Computed values

At the PBEsol on HSE06 geometries level, Co on Hf's site in HfSiO4 [I41/amd] (charge -2, spin 3/2, about Cs symmetry, nucleus: O with 1 Si at 1.61 Å, 1 Co at 2.15 Å and 1 Hf at 2.16 Å, 2.15 Å from the atom with the most spin, mean of 2 alike) (remark: the sign means little, as η is near 1) shows a quadrupole coupling eQVzz/h of ¹⁷O of 2.74 MHz.
According to r2SCAN+rVV10, the reaction Hf* + 4 F* + 4 Hhfac(g) → Hf vacancy + Hf(hfac)4(g) + 4 HF(g) at a top Hf atom (originally bonded to 6 F; already out on the surface, 6.3 Å from its lattice site) on m-HfO2(-111) fluorinated to 18.3 F per nm² (for a reconstructed variant of the surface, lateral cell area 1.31 nm²) (remark: this method missed its lab check on which materials etch; the surface has many rebuilt forms, and lower ones may exist; the surface is metastable, as it has a lower form) has an overall reaction energy per atom removed of 1.87 eV.
According to r²SCAN, the F-43m SiGe host with vanadium incorporated at 3.12% of the germanium lattice positions (7.3×10²⁰ cm⁻³) (periodically doped ordered alloy, neutral impurities, r2SCAN cell parameters from before doping, excluding SOC) (remark: not checked against measurements) has a shift of the valence band edge on doping (aligned at the host's cores) of -0.077 eV, a spectral weight kept by the valence band edge of 85 %, a share of the valence band edge on V of 12 %, a spin splitting of the valence band edge (minority minus majority) of 0.130 eV, a shift of the conduction band edge on doping (aligned at the host's cores) of 0.060 eV and a spectral weight kept by the conduction band edge of 79 %.
According to r2SCAN+rVV10//rev-vdW-DF2, the dissociation of adsorbed SiBrI3 into adsorbed SiBrI2 and I on Mo/Si-terminated tetragonal MoSi2(110) (remark: not checked against measurements) has a reaction energy (each species adsorbed separately) of -0.85 eV.
At the ωB97M-V//r2SCAN+rVV10 with a CCSD(T) cluster correction level, the etch step (*O)2Si(OH)2 + HF(g) + NH3(g) → (*O)SiF(OH)2 + *OH + NH3(g) (HF breaking the Si-O back bond, with NH3 as the proton's relay) on OH-covered amorphous SiO2 (4.1 nm⁻²) (initial Si site coordination: 4 O at 1.60/1.63/1.64/1.64 Å, A_cell = 1.45 nm²) (remark: r2SCAN+rVV10 missed its lab check on barriers; a better way to the gas may need less; a higher saddle may lie on the way; one patch of a glass that a learned potential made; one site of one small amorphous model; the saddle covers only a later part of the step; the surface is metastable, as it has a lower form) shows an overall barrier (largest rise from any state to a later one, desorption included) of 1.05 eV.
According to RPBE on r2SCAN geometries, B-for-W substitution in amorphous WSi2 (averaged over sites) (remark: not checked against measurements; a learned potential made the glass) has a substitution energy (against bulk B and bulk W) of 1.74 eV.
At the RPBE on r2SCAN geometries level, an extra K atom in amorphous Ni50Ta50 (relaxed from the largest voids, mean over sites) (remark: not checked against measurements; a learned potential made the glass) shows a solution energy (against bulk K) of 6.03 eV and a solution energy at the easiest hop's saddle (against bulk K) of 7.32 eV.
At the HISS level, Li on Al's site in α-Al2O3 [R-3c] (net spin 0 μB at charge 0 and 1 μB at charge -1) (remark: one vibration describes it poorly; such barriers missed their lab check, and real ones can be far lower) shows a classical capture barrier from the configuration-coordinate curves (hole capture at charge -1) of 0.79 eV.
At the DD-PBE0 on HSE06 geometries level, the (H_i–Li_Ga) defect complex in beta-gallium(III) oxide (charge 0, spin 1/2, on the Ga site with 4 O at a mean 1.84 Å, about C1 symmetry, nucleus: Ga with 4 O at 1.82 to 1.89 Å, 1.89 Å from the atom with the most spin) shows a net spin on the atom (in its Voronoi cell) of -0.006 electrons.
At the r2SCAN ΔSCF on r2SCAN+rVV10 geometries level, a C atom (bonded to 3 H and O; one of 3 alike) of intact adsorbed Si(nPr)(OMe)3 on bare TiN(100) (coverage 0.56 per nm²) (remark: not checked against measurements) shows an initial-state part of the C 1s shift (relative to C bonded to 3 H and O in gaseous Si(nPr)(OMe)3, a mean over 3 such atoms, after adding the adsorbate-free surface's work function) of 0.22 eV.
At the B2GP-PLYP-D3(BJ)//ωB97X-D3(BJ) level, the gas-phase dissociation Se(NEt2)(OH) → Se(OH) + NEt2 (remark: not checked against measurements) shows a bond dissociation energy at 0 K of 2.24 eV.
At the r²SCAN level, Ti in fcc Rh (at the Σ3 (112)[1-10] STGB) (solute coverage 1.41 atoms/nm²) (remark: this method missed its lab check) shows a segregation energy from its most stable site in bulk Rh (negative if bound) (most stable site) of -0.10 eV.
At the HISS level, Fe_La in A-lanthana (spin state with total moment 7 μB for defect charge +2 and 6 μB for defect charge +1) (remark: the host itself traps this carrier about as well; this method missed its lab check) shows a transition level above valence band (+2/+1) of 1.13 eV and a transition level below conduction band (+2/+1) of 4.76 eV.
At the LAK on r2SCAN geometries level, F-43m GaAs with [Y_Ga] = 1.4×10²¹ cm⁻³ (6.25% of Ga sites) (neutral dopants in a periodic supercell, undoped r2SCAN lattice parameters, without SOC) (remark: not checked against measurements) shows an energy of the conduction valley at L relative to the band edge (undoped host) of 0.276 eV and a change on doping in the energy of the conduction valley at L relative to the band edge of -0.060 eV.
According to HSE06 + one-dimensional multiphonon theory, Ga on Zn's site next to a vacancy of Zn in wurtzite ZnO [P63mc] (net spin 1 μB at charge 0 and 0 μB at charge -1) (remark: from an extrapolated curve; near or past the s-wave limit, so it only shows fast capture; depends on where the coupling is taken; such values missed their lab check badly, and real capture can be far faster) has a direct multiphonon capture cross-section at 300 K (hole capture at charge -1) of 4.4e-13 cm², a direct multiphonon capture cross-section at 150 K (hole capture at charge -1) of 7.4e-13 cm², a direct multiphonon capture cross-section at 450 K (hole capture at charge -1) of 3.5e-13 cm², a direct multiphonon capture coefficient at 300 K (hole capture at charge -1) of 3.9e-06 cm³/s and an activation energy of the capture cross-section near 300 K (hole capture at charge -1) of -0.02 eV.
According to RPBE//rev-vdW-DF2, the reaction chd* → cyclo[CH2CHCHCHCHCH]* + H* on Ru(0001) precovered with 2.9 CH2CHCH2 per nm² (1.02 nm² cell, chd: 1,3-cyclohexadiene) (remark: the reactant is unbound in this method, so this means little) has an activation barrier from the adsorbed reactant of 0.30 eV.